Simulation summary

Crystal	Symmetry	System	Functional	Result
trigonal Sc6IrSb2	P31m	neutral scandium monovacancy (V_{Sc}) (12-fold site), 27-atom cell	r2SCAN	mean radial shift ⟨Δr⟩ of the defect's first neighbours (negative if inward) -0.082 angstrom; maximum host-atom displacement 0.387 angstrom
triclinic Hf3ZrNb2V2N8	P1	-	HSE06	E_form -1.47 eV per atom